Computed values

Formula; Symmetry; System; Functional; Result
RuNi3; Pmmn; -; PET-OMat-S (machine-learned potential); softest optical mode frequency at q = 0 (negative if unstable) 134.1 cm⁻¹
GaSb; I4̄m2, tetragonal; tin substitutional on gallium, 12.5% Sn; PBE; "lattice parameter a 5.616 Å; lattice constant c 3.148 Å; mean dopant–neighbour distance over the 6 closest atoms 3.089 Å; per-atom volume change ΔV/V_0 2.815 %"